1. dissociation of adsorbed Al(C2H5)2F into Al(C2H5)2* and F* on Al-terminated Al3Ta(110): rev-vdW-DF2 Al-F bond length in the transition state (breaking bond) 3.07 Å, imaginary frequency of the transition state (magnitude, rigid slab) 119 cm⁻¹, q_Bader(ads) at the TS -1.24 e, ZPE correction to the forward barrier -0.02 eV
2. the reaction Al(CH3)F* → Al(CH3)* + F* on Mo(110): rev-vdW-DF2 Al-F bond length in the transition state (breaking bond) 2.33 Å, imaginary frequency of the transition state (magnitude, rigid slab) 150 cm⁻¹, q_Bader(ads) at the TS -0.21 e, ZPE correction to the forward barrier -0.02 eV
3. Al(N(CH3)2)2F* → Al(N(CH3)2)2* + F* on the Al-terminated RuAl(100) surface: rev-vdW-DF2 Al-F bond length in the transition state (breaking bond) 3.49 Å, imaginary frequency of the transition state (magnitude, rigid slab) 94 cm⁻¹, q_Bader(ads) at the TS -0.88 e, ZPE correction to the forward barrier -0.04 eV
4. Al(CH3)3F_ad → Al(CH3)3_ad + F_ad on Al-terminated γ-TiAl (110): rev-vdW-DF2 (remark: the surface itself rearranges; DFT didn't follow the whole path; further bonds break past the saddle) Al-F bond length in the transition state (breaking bond) 2.10 Å, imaginary frequency of the transition state (magnitude, rigid slab) 93 cm⁻¹, q_Bader(ads) at the TS -1.10 e, ZPE correction to the forward barrier 0.00 eV
5. the reaction AlClF* → AlCl* + F* on Al/Ni-terminated NiAl(110): rev-vdW-DF2 Al-F bond length in the transition state (breaking bond) 2.78 Å, imaginary frequency of the transition state (magnitude, rigid slab) 65 cm⁻¹, q_Bader(ads) at the TS -0.14 e, ZPE correction to the forward barrier -0.02 eV
6. AlH3F* dissociation to AlH3* + F* on the IrAl(110) surface exposing both Al and Ir: rev-vdW-DF2 Al-F bond length in the transition state (breaking bond) 3.27 Å, imaginary frequency of the transition state (magnitude, rigid slab) 20 cm⁻¹, q_Bader(ads) at the TS 0.03 e, ZPE correction to the forward barrier -0.04 eV
7. AlF3* dissociation to AlF2* + F* on the RhAl(110) surface exposing both Al and Rh: rev-vdW-DF2 Al-F bond length in the transition state (breaking bond) 3.06 Å, imaginary frequency of the transition state (magnitude, rigid slab) 75 cm⁻¹, q_Bader(ads) at the TS -0.56 e, ZPE correction to the forward barrier -0.03 eV
8. Al(CH3)F* → Al(CH3)* + F* on W(110): rev-vdW-DF2 Al-F bond length in the transition state (breaking bond) 3.17 Å, imaginary frequency of the transition state (magnitude, rigid slab) 27 cm⁻¹, q_Bader(ads) at the TS 0.07 e, ZPE correction to the forward barrier -0.02 eV
9. dissociation of adsorbed Al(C2H5)2F into Al(C2H5)2* and F* on Al-terminated Al3Ti(110): rev-vdW-DF2 Al-F bond length in the transition state (breaking bond) 3.31 Å, imaginary frequency of the transition state (magnitude, rigid slab) 108 cm⁻¹, q_Bader(ads) at the TS -0.95 e, ZPE correction to the forward barrier -0.02 eV
10. Al(CH3)F* → Al(CH3)* + F* on Ru(0001): rev-vdW-DF2 Al-F bond length in the transition state (breaking bond) 2.69 Å, imaginary frequency of the transition state (magnitude, rigid slab) 138 cm⁻¹, q_Bader(ads) at the TS 0.45 e, ZPE correction to the forward barrier -0.01 eV
11. Al(CH3)F* → Al(CH3)* + F* on Rh(111): rev-vdW-DF2 Al-F bond length in the transition state (breaking bond) 3.70 Å, imaginary frequency of the transition state (magnitude, rigid slab) 77 cm⁻¹, q_Bader(ads) at the TS 0.67 e, ZPE correction to the forward barrier -0.03 eV
12. the reaction AlF3* → AlF2* + F* on Al/Co-terminated CoAl(110): rev-vdW-DF2 Al-F bond length in the transition state (breaking bond) 2.61 Å, imaginary frequency of the transition state (magnitude, rigid slab) 136 cm⁻¹, q_Bader(ads) at the TS -0.53 e, ZPE correction to the forward barrier -0.02 eV